Computed values

1. hexagonal Nb$_{3}$Ta$_{2}$N$_{5}$ (P$\bar{6}$m2, no. 187), neutral niobium vacancy (V$_\text{Nb}$) (site 1 of 2), 40-atom cell, from the pure elements: r2SCAN+SOC (remark: doubtful: it includes the strain energy of another functional's geometry) formation energy 3.98 eV
2. TaNbP2 (Cm), neutral H interstitial, 24-atom cell, from the pure elements: rSCAN (remark: doubtful: it includes the strain energy of another functional's geometry) formation energy -0.01 eV
3. trigonal Zn$_{2}$CdMgS$_{4}$ (P3m1, no. 156), neutral fluorine at an interstitial site (F$_\text{i}$), under +1.5% of biaxial strain in the (0001) plane, 32-atom cell, from the pure elements: SevenNet-0+D3(BJ) (machine-learned potential) formation energy -2.50 eV
4. monoclinic SnSi$_{4}$CGe$_{4}$ (Cm, no. 8), neutral germanium vacancy (V$_\text{Ge}$) (site 4 of 4), 30-atom cell, from the pure elements: DFT (LDA) (remark: doubtful: it includes the strain energy of another functional's geometry) formation energy 1.81 eV